Computed values

Task: estimate the HSE06 on r²SCAN geometries result for Fe on Si's site at the Si core of the Lomer edge dislocation in SiC in F-43m (Burgers vector 1/2⟨110⟩, line along ⟨110⟩, glide plane (001), core structure: 5/7 ring, one defect per 12.3 Å of line) (remark: not checked against measurements; the crystal between the cell's cores is strongly sheared).
Answer: charge transition level ε(0/-1) in the bulk, relative to the VBM 0.97 eV